DFT results

Compound	Symmetry	Method	Average volume per atom [Å^3/atom]
La<sub>4</sub>Se<sub>7</sub>S	P1	r²SCAN	25.9
Hf(SO<sub>4</sub>)<sub>2</sub>	Pnma	r²SCAN+rVV10	11.4